{"compound": "O11V2W2(10-1) slab", "space_group": "P-1", "method": "r2SCAN+rVV10", "remark": "a learned potential puts a cut that couldn't be used 0.18 J/m² lower", "depth of the valence band maximum below the vacuum level in semilocal DFT [eV]": 8.23, "CBM depth below vacuum (semi-local functional) [eV]": 6.81}